Simulation summary

| compound | symmetry | case | functional | result |
|---|---|---|---|---|
| Cs2AuF (cesium gold fluoride) | Pnma | (110) face | r2SCAN+rVV10 | E_surf 0.26 J m-2 |
| intermetallic CuBe3 (100) surface | P-4m2 | - | DFT (r2SCAN) | E_surf 2.39 J m-2 |
| Sr10Nb6O25 (strontium niobium oxide) | P-6 | - | hybrid DFT (HSE06) | computed minimum vertical gap between the valence and conduction bands 3.51 eV |
| V5B12 | P6/mmm | (0001) surface | DFT-PBEsol | E_surf 1.74 J m-2 |